According to r2SCAN+rVV10, Pb4Bi2Po2S5 in R-3m has an electron affinity of the monolayer of 4.07 eV, a layer thickness d (between outermost atomic centres) of 20.80 Å, a lattice strain on going from bulk to free-standing monolayer of -0.2 %, a centre-to-centre layer separation in the crystal of 23.91 Å and a distance of closest approach between atoms of different layers of 3.99 Å. According to hybrid DFT (HSE06), a (101)-oriented surface of inverse spinel CuGa2O4 in Imma, orthorhombic (top layer a half-occupied layer of Cu, then Ga, from the bulk band edges) has an E_vac − E_CBM of 3.66 eV. According to r2SCAN+rVV10, In2Se3 in P-3m1, trigonal has an exfoliation energy of 15.8 meV/Å^2, an energy cost per atom of exfoliating a layer of 43 meV atom⁻¹, an exfoliation energy E_exf referenced to a more stable stacking sequence of 17.8 meV/Å^2 and an ionization potential (IP) of the isolated layer of 6.54 eV. At the hybrid DFT (HSE06) level, zirconium diffusing interstitially in 3C-SiC in F-43m, cubic (net charge +4) (remark: In r2SCAN a form with the displaced host atom further from the guest, or the host further rearranged, lies up to 0.5 eV below the lowest compact form) shows a three-dimensional migration energy of 2.84 eV. At the DFT (r2SCAN) level, a substitutionally disordered alloy of LuxGd1−xTaO4 (x = 0.125) in P2/c, monoclinic shows an enthalpy of formation of -3.51 eV/atom. According to DFT (r2SCAN), olivine-type Ca2GeO4 has a minimum Ge–O interatomic distance of 1.74 Å and a minimum Ca–O interatomic distance of 2.30 Å. According to r2SCAN+rVV10, a (001)-oriented surface of Ba4Pt in P2/m, monoclinic (top layer Ba, then Ba and Pt) has a displacement of surface barium atoms away from the middle of the slab of -0.30 Å. According to r2SCAN+rVV10, a (110)-oriented surface of Ag2ZnGeTe4 in I-4, tetragonal (top layer AgGeTe2, then Te) has a work function of 4.89 eV. According to r2SCAN+rVV10, a (10-11)-oriented surface of rhombohedral SbI3 in R-3, rhombohedral (top layer I, then I and Sb) has a displacement of surface iodine atoms away from the middle of the slab of 0.03 Å. At the DFT (r2SCAN) level, a defect pair of a vacancy on the arsenic sublattice and a substitutional tellurium impurity at the arsenic site in ZB GaAs (remark: the host may rearrange around Te_As–v_As(0); Te_As–v_As can rearrange into a lower defect) shows a metastable (+1/0) CTL above the VBM of 0.19 eV. At the hybrid DFT (HSE06) level, a vacancy on the nitrogen sublattice in C9H5N3 in P21/c, monoclinic (4e site (0.38, 0.04, 0.66)) shows a (0/−1) CTL above the VBM of 2.20 eV and a (0/−1) CTL below the CBM of 0.93 eV. According to DFT (r2SCAN), a (110)-oriented surface of Mn3RhN antiperovskite (top layer a half-occupied layer of Mn, then MnRhN) has a work function of 3.59 eV. At the r2SCAN+rVV10 with HSE06 band edges level, a substitutional lithium impurity at the calcium site in CaAgBi in P63mc, hexagonal (at the chemical potential limit most favorable to the defect) shows a formation energy at the VBM for charge state 0 of -0.04 eV and a formation energy at the VBM for charge state -1 of -0.04 eV. At the DFT (r2SCAN) level, C on Ge's site next to P on Ge's site in diamond-cubic Ge in Fd-3m shows a binding energy of the complex (C_{Ge}^{×} + P_{Ge}^{•} ⇌ (C_{Ge}–P_{Ge})^{•}, energy cost of separating the pair) of -0.43 eV. According to DFT (r2SCAN), a (110)-oriented surface of AlTi3N4 in Pm-3m, cubic (top layer a half-occupied layer of Ti2N2, then AlTiN2) has a work function of 2.44 eV. According to hybrid DFT (HSE06), the (10-11) surface of TiNb3O6 in R-3 (ending in O over O and Nb, from the bulk band edges) has an ionization energy of 4.99 eV. According to HSE06 on a learned potential's paths, lanthanum diffusing interstitially in La2MoO6 in P21/c, monoclinic (ion charge: 3, path: the easiest) has a migration energy of 1.31 eV. According to r2SCAN+U, a (10-2)-oriented surface of angelellite (Fe4O3(AsO4)2) (top layer O, then O) has a local magnetic moment of the topmost Fe atoms of 3.91 μ_B. According to DFT (r2SCAN), a (10-1)-oriented surface of CaMg5Se6 in C2/m, monoclinic (top layer Se, then CaMg5Se4) has an unoccupied surface-state position below the conduction band edge of 0.14 eV and a scalar surface stress ½ Tr f (positive if tensile) of 1.4 N/m. At the DFT (r2SCAN) level, a random alloy of Ti1.5V0.5GeC in P63/mmc shows a mixing energy per atom (ΔE_mix) of 7.1 meV atom⁻¹, an Ω (regular solution model) of 0.076 eV per shared site, a D_calc of 5.88 g/cm^3 and an excess volume relative to Vegard's law of -0.4 %. According to DFT (r2SCAN), a single tin impurity atom in LiMg2Ga in Fm-3m, cubic (remark: it replaces Ga) has a heat of solution ΔH_sol at the solubility limit of 0.72 eV and a relaxation volume ΔV_rel of 12.4 Å³ per solute atom. At the r2SCAN+rVV10 with HSE06 band edges level, Mg on In's site in In2Te3 in I41md (in the growth that favours it most) (remark: further charges may be stable) shows a formation energy at the VBM for charge state +1 of 1.43 eV, a formation energy at the VBM for charge state 0 of 1.08 eV and a formation energy at the VBM for charge state -1 of 1.40 eV. According to DFT (r2SCAN), a (001)-oriented surface of Na3GaS3 in P21/c, monoclinic (top layer S, then Na) has an energy of filled surface states above the top of the valence band of 0.15 eV and a scalar surface stress ½ Tr f (positive if tensile) of 0.1 N/m. At the r2SCAN+U on a learned potential's paths level, Sr migration by the vacancy mechanism in Sr3LaMn2W2O12 in P1 (charge: 2, path: the easiest) shows a migration energy of 2.55 eV.